Computed values

According to transition-state theory on r2SCAN+rVV10, tetrakis(dimethylamido)hafnium adsorbed on a full inhibitor layer of (dimethylamino)trimethylsilane (bound by SiMe3(NMe2) + H* → SiC3H9* + C2H7N; 3.1 per nm²), less one molecule per cell, on hydroxylated m-HfO2(-111) (2.3 terminal OH/nm², 2.3 bridging OH/nm²) (supercell area 1.31 nm², p_gas = 10 Pa) (remark: not checked against measurements; the reference layer relaxed to a lower form; with estimated vibrations) has a log10 of the equilibrium fractional coverage by the intact molecule, ignoring reactions (250 °C) of -9.0.
According to transition-state theory on rev-vdW-DF2//r2SCAN+rVV10, the reaction Co(C5H5)* + H2 → CoH* + CpH on methylated amorphous SiO2 (a model of SiOCH), with 2.8 Si-CH3 and 1.4 OH per nm², carrying the product of O-H* + CoCp2 → O-Co(C5H5)* + CpH (1.45 nm² cell, gas at 10 Pa) (remark: not checked against measurements; a spin crossing wasn't calculated; one patch of a glass that a learned potential made; the precursor's own reaction is doubtful; the slab may have a lower form) has a Arrhenius activation energy of the reaction from the adsorbed state (250 °C) of 0.64 eV, a log10 of the rate constant of the reaction from the adsorbed state in s⁻¹ (250 °C) of 5.9, a log10 of the reverse rate constant in s⁻¹ (250 °C) of 12.4 and a log10 of the forward rate per site in s⁻¹, ignoring the reverse reaction (250 °C) of 1.2.
At the transition-state theory on rev-vdW-DF2//r2SCAN+rVV10 level, the reaction [C5H7O2]* + Ru(cymene)(chd) → [C5H7O2]Ru(cymene)* + chd (Ru(cymene)(chd) = (1,3-cyclohexadiene)(p-cymene)ruthenium) at a full inhibitor layer of acetylacetone (enol) (bound by Hacac → C5H7O2* + ½ H2; 3.4 per nm²) on TiN (100), bare (supercell area 1.78 nm², p_gas = 10 Pa) (remark: not checked against measurements; from a constrained structure, not a true saddle; its electronic state is in doubt; with estimated vibrations) shows a Arrhenius activation energy of the reaction from the adsorbed state (250 °C) of 5.56 eV and a log10 of the rate constant of the reaction from the adsorbed state in s⁻¹ (250 °C) of -40.9.
At the rev-vdW-DF2//r2SCAN+rVV10 level, the reaction Ru(tmm)(CO)3 → Ru(tmm)(CO)2* + CO* (Ru(tmm)(CO)3 = tricarbonyl(trimethylenemethane)ruthenium) at a full inhibitor layer of 1,2-ethanedithiol (bound by ethanedithiol → C2H5S2* + ½ H2; 3.2 per nm²) on clean Ru(0001) (supercell area of 1.57 nm²) (remark: not checked against measurements; the inhibitors move aside, over an unknown barrier) shows a reaction energy (from the separated reactants to the adsorbed products) of -1.03 eV.